Computed values

In3AlAs2P2 [Cm], 4 + 4 superlattice by revPBE -> hole mass (harmonic mean over directions) 0.086 m_e